DFT results

r²SCAN+rVV10 gives O2 adsorbed on bare TaC(100) (coverage 0.78 per nm², intact) (remark: at best metastable, as a reacted form is lower in r2SCAN+rVV10) a shortest O-Ta bond length between adsorbate and surface of 2.00 Å and a largest O-O bond length change upon adsorption of 0.229 Å.